Calculated properties

1. the reaction CHCHCHCHCH* + O* → CHCHCCHCH* + OH* on Rh(100): optB88-vdW//rev-vdW-DF2 (remark: the same calculation in rev-vdW-DF2 missed its lab check) activation barrier from reactants adsorbed at infinite separation 1.31 eV
2. conversion of adsorbed Ir(CH2CHCH2)2 and adsorbed oxygen into adsorbed Ir(CH2CHCH2)(CH2CCH2) and adsorbed OH on Ir(111): rev-vdW-DF2 (remark: this method missed its lab check) activation barrier from reactants adsorbed at infinite separation 1.17 eV